DFT results

derived from DFT (r²SCAN) run on Cs₃RbPb₂Sn₂ (C2), start: r²SCAN finished: band gap of the r2SCAN starting point for G0W0 = 0.99 eV
derived from DFT (r²SCAN) run on RbSrSi₂NH₆F₂₂ (P1), start: r²SCAN finished: band gap of the r2SCAN starting point for G0W0 = 4.86 eV
derived from DFT (r²SCAN) run on Sc₃In₃N₂O₂F₂₀ (P1), start: r²SCAN finished: band gap of the r2SCAN starting point for G0W0 = 3.92 eV
DFT (r²SCAN) run on AlVBO₄ (Pnma), start: r²SCAN finished: band gap of the r2SCAN starting point for G0W0 = 2.79 eV
derived from DFT (r²SCAN) run on K₄Ti₂NH₂OF₁₅ (P1) finished: band gap of the r2SCAN starting point for G0W0 = 3.22 eV
derived from DFT (r²SCAN) run on NaTi₂Ge₂NOF₁₈ (P1) finished: band gap of the r2SCAN starting point for G0W0 = 3.16 eV
derived from DFT (r²SCAN) run on Zr7O8N4 (P1) finished: band gap of the r2SCAN starting point for G0W0 = 3.29 eV
derived from DFT (r²SCAN) run on BaAu₂SiS₄ (I222) finished: band gap of the r2SCAN starting point for G0W0 = 1.35 eV
derived from DFT (r²SCAN) run on CsTaS4 (Cc) finished: band gap of the r2SCAN starting point for G0W0 = 1.46 eV
derived from DFT (r²SCAN) run on PZT 75/25 (I4mm) finished: band gap of the r2SCAN starting point for G0W0 = 2.71 eV
derived from DFT (r²SCAN) run on Rb4Ti2NH2OF15 (P1) finished: band gap of the r2SCAN starting point for G0W0 = 3.29 eV
derived from DFT (r²SCAN) run on ScInF6 (R-3) finished: band gap of the r2SCAN starting point for G0W0 = 6.91 eV
derived from DFT (r²SCAN) run on AcS₂ (P4/mbm) finished: band gap of the r2SCAN starting point for G0W0 = 1.05 eV
derived from DFT (r²SCAN) run on AlClF₄ (P2₁/c) finished: band gap of the r2SCAN starting point for G0W0 = 3.49 eV
derived from DFT (r²SCAN) run on germania (Pnma) finished: band gap of the r2SCAN starting point for G0W0 = 3.00 eV
derived from DFT (r²SCAN) run on GeS2 (P-42c), start: r²SCAN finished: band gap of the r2SCAN starting point for G0W0 = 3.09 eV